Calculated properties

Compound; Space group; Case; expt.; Functional; Remark; Result
Sc2S3; Fddd; Sc hopping between interstitial positions, ion charge: 3, path: the easiest; -; HSE06 on a learned potential's paths; -; migration barrier 2.09 eV
InGaAs2; -; Li hopping between interstitial positions, ordered zinc-blende, q = +1; -; hybrid DFT (HSE06); -; migration barrier (within the (0 0 1) plane) 0.52 eV
Ge; -; Mg migration by the interstitial mechanism, diamond-cubic, charge +2; -; RPA+ on HSE06's orbitals; -; migration barrier (in all three dimensions) 0.77 eV
HfO2; -; Al hopping between interstitial positions, polar orthorhombic, q = +3; -; hybrid DFT (HSE06); "1 of the search's elastic bands or relaxations gave no result, which could hide a lower path; this method missed its lab check"; migration barrier (along [0 0 1]) 2.26 eV
Si3N4; -; Sn hopping between interstitial positions, β-phase, q = 0; -; hybrid DFT (HSE06); this method missed its lab check; migration barrier (along [0 0 1]) 0.10 eV
Al2O3; -; K hopping between interstitial positions, θ-phase, q = +1; -; hybrid DFT (HSE06); this method missed its lab check; migration barrier (along [0 1 0]) 0.77 eV
GaAs; -; diffusion of Ga-site B via Ga vacancies, q = -3; -; DFT (r2SCAN); -; "migration barrier (in all three dimensions) 2.94 eV; top of the highest hop in which the guest moves 2.94 eV"
Ba3Sc2O5S; P4/mmm; O vacancy diffusion, ion charge: -2, path: the easiest; -; r²SCAN on a learned potential's paths; -; migration barrier 0.68 eV
ZrO2; P21/c; Ru hopping between interstitial positions, monoclinic, q = +4, unpaired electrons: 2; -; hybrid DFT (HSE06); -; migration barrier (along [1 0 1]) 2.85 eV
Sc2O3; Ia-3; diffusion of Sc-site Ga via Sc vacancies, bixbyite, q = -3; -; DFT (r2SCAN); -; "migration barrier (in all three dimensions) 2.19 eV; top of the highest hop in which the guest moves 1.68 eV"
SiC; F-43m; Ni hopping between interstitial positions, 3C, q = 0; -; hybrid DFT (HSE06); -; migration barrier (in all three dimensions) 2.30 eV
HfZrO4; -; F hopping between interstitial positions, ordered ferroelectric, q = -1; -; RPA+ on HSE06's orbitals; this method missed its lab check; migration barrier (along [0 0 1]) 0.83 eV
Pd(NO3)2; P21/c; Pd vacancy diffusion, ion charge: 2, path: the easiest; -; r²SCAN+rVV10 on a learned potential's paths; -; migration barrier 1.57 eV
pyrochlore Ca2Ta2O7; -; Ca vacancy diffusion, ion charge: 2, path: the easiest; -; r²SCAN on a learned potential's paths; -; migration barrier 2.12 eV
Ag; Fm-3m; Cu migration by the vacancy mechanism, fcc, on Ag's site, paired with a vacancy of Ag; Ag (fcc, Fm-3m): activation energy of diffusion = 46.1 kcal/mol (for Cu); DFT (r2SCAN); -; "migration barrier (in all three dimensions) 0.62 eV; top of the highest hop in which the guest moves 0.62 eV; activation energy of diffusion 1.47 eV; vacancy formation energy 0.86 eV; solute-vacancy binding energy (positive if they attract) 0.02 eV"
SrTiO3; -; diffusion of O-site Cl via O vacancies, tetragonal, q = +3; -; hybrid DFT (HSE06); "The guest and the vacancy have formal charges of one sign, so they may repel, and be kept together only by the definition; this method missed its lab check"; migration barrier (in all three dimensions) 0.56 eV
La2O3; -; Be migration by the vacancy mechanism, hexagonal, on La's site, paired with a vacancy of La, charge -4; -; RPA+ on r²SCAN's orbitals; "The guest and the vacancy have formal charges of one sign, so they may repel, and be kept together only by the definition; this method missed its lab check"; migration barrier (within the (0 0 1) plane) 1.09 eV
BeO; P63mc; diffusion of Be-site Mg via Be vacancies, wurtzite, q = -2; -; hybrid DFT (HSE06); -; "migration barrier (within the (0 0 1) plane) 1.75 eV; top of the highest hop in which the guest moves 0.46 eV"
GaP; -; diffusion of Ga-site Ge via Ga vacancies, q = -2; -; RPA+ on r²SCAN's orbitals; this method missed its lab check; migration barrier (in all three dimensions) 2.37 eV
Y2O3; Ia-3; K migration by the interstitial mechanism, bixbyite, charge +1; -; hybrid DFT (HSE06); -; migration barrier (in all three dimensions) 1.51 eV
Ga4Sb3As; P-43m; Ga vacancy diffusion, ion charge: 3, path: the easiest; -; r²SCAN+rVV10 on a learned potential's paths; -; migration barrier 1.50 eV
AlAs; -; vanadium hopping between interstitial positions, q = 0, unpaired electrons: 5; -; RPA+ on HSE06's orbitals; -; migration barrier (in all three dimensions) 1.05 eV
KBr; -; Br vacancy diffusion, rock-salt, q = +1; -; CCSD(T) embedded in RPA+; -; migration barrier (one hop, over the shortest distance, 4.67 Å) 0.72 eV
KZnP; P63/mmc; P vacancy diffusion, ion charge: -3, path: the easiest; -; HSE06 on a learned potential's paths; -; migration barrier 1.78 eV
ZnTe; -; Si hopping between interstitial positions, q = +2; -; RPA+ on r²SCAN's orbitals; this method missed its lab check; migration barrier (in all three dimensions) 1.17 eV
SnO2; P42/mnm; P hopping between interstitial positions, rutile, q = +3; -; hybrid DFT (HSE06); At the lowest form or the saddle a carrier is only weakly bound, and spreads over much of the supercell; migration barrier (along [0 0 1]) 1.85 eV
LiH; -; H vacancy diffusion, rock-salt, q = +1; -; hybrid DFT (HSE06); -; migration barrier (one hop, over the shortest distance, 2.83 Å) 0.54 eV
YOF; R-3m; diffusion of Y-site Ca via Y vacancies, rhombohedral, q = -4; -; hybrid DFT (HSE06); The guest and the vacancy have formal charges of one sign, so they may repel, and be kept together only by the definition; "migration barrier (within the (0 0 1) plane) 3.15 eV; top of the highest hop in which the guest moves 2.83 eV"
cubic double perovskite Ba2ZnUO6; -; O vacancy diffusion, ion charge: -2, path: the easiest; -; HSE06 on a learned potential's paths; -; migration barrier 0.60 eV
rhombohedral Sb2Se3; R-3m; Se vacancy diffusion, ion charge: -2, path: the easiest; -; HSE06 on a learned potential's paths; -; migration barrier 0.26 eV
Si; -; Pt hopping between interstitial positions, q = 0; -; RPA+ on HSE06's orbitals; -; migration barrier (in all three dimensions) 0.28 eV
GaN; -; Mg migration by the vacancy mechanism, wurtzite, on Ga's site, paired with a vacancy of Ga, charge -4; -; RPA+ on r²SCAN's orbitals; "The guest and the vacancy have formal charges of one sign, so they may repel, and be kept together only by the definition; this method missed its lab check"; migration barrier (within the (0 0 1) plane) 2.24 eV